formula, system, functional, remark, result
"gallium zinc oxide (amorphous, 1 Ga per 1 Zn)", "O atom (bonded to 2 Ga and 1 Zn; 3.35 Å from the defect) at interstitial H (charge +1; as a hydroxyl; nearest metals Ga at 2.4 Å, Zn at 2.5 Å, Ga at 2.6 Å, Zn at 3.1 Å and Zn at 3.1 Å)", LAK on r²SCAN geometries, such values missed their lab check; a learned potential made the glass; includes a lasting rearrangement of the glass, ¹⁷O quadrupole coupling C_Q (eQV_zz/h) 4.45 MHz
amorphous In-Ga-Zn oxide (In:Ga:Zn = 1:4:1), "O atom (bonded to 1 In and 2 Ga; 2.99 Å from the defect) at an O vacancy (charge 0; the missing O was bonded to 1 Ga and 2 Zn; nearest metals Zn at 1.5 Å, Ga at 1.7 Å, Zn at 1.9 Å, Ga at 3.2 Å and In at 3.6 Å)", LAK on r²SCAN geometries, "such values missed their lab check; a learned potential made the glass; includes a lasting rearrangement of the glass; the sign means little, as η is near 1", ¹⁷O quadrupole coupling C_Q (eQV_zz/h) -4.73 MHz
amorphous Ga-Zn oxide (Ga:Zn = 5:1), "O atom (bonded to 3 Ga; 3.73 Å from the defect) at interstitial H (charge -1; as H on metal; nearest metals Ga at 1.6 Å, Ga at 2.3 Å, Ga at 2.6 Å, Ga at 3.0 Å and Ga at 3.2 Å)", DFT-r2SCAN, such values missed their lab check; a learned potential made the glass; usually not the lowest form at this charge, ¹⁷O quadrupole coupling C_Q (eQV_zz/h) 3.97 MHz; electric field gradient asymmetry parameter 0.58
amorphous In-Ga-Zn-O (In:Ga:Zn = 3:2:1), "O atom (bonded to 2 In and 2 Zn; to 2 In, 1 Ga and 2 Zn without the defect; 3.25 Å from the defect) at interstitial H (charge +1; as a hydroxyl; nearest metals In at 2.5 Å, Zn at 2.5 Å, Zn at 2.8 Å, In at 2.9 Å and In at 3.0 Å)", DFT-r2SCAN, such values missed their lab check; a learned potential made the glass, ¹⁷O quadrupole coupling C_Q (eQV_zz/h) -1.17 MHz; electric field gradient asymmetry parameter 0.85
"gallium zinc oxide (amorphous, 2 Ga per 1 Zn)", "O atom (bonded to 2 Ga and 1 Zn; 3.60 Å from the defect) at an O vacancy holding one H (charge +1; as H on metal; the missing O was bonded to 3 Ga; nearest metals Ga at 1.8 Å, Ga at 1.9 Å, Ga at 2.8 Å, Ga at 3.5 Å and Ga at 3.7 Å)", LAK on r²SCAN geometries, such values missed their lab check; a learned potential made the glass; includes a lasting rearrangement of the glass, ¹⁷O quadrupole coupling C_Q (eQV_zz/h) 4.43 MHz